DFT results

rhombohedral Pd3 Sc2 Sn2 (R3m) by PET-OMat-S (machine-learned potential) → lowest optical phonon at the zone centre (negative if imaginary) 59.92 cm⁻¹
WIr2Al8 (Immm) by DFT (PBEsol) → lowest optical phonon at the zone centre (negative if imaginary) 102.3 cm⁻¹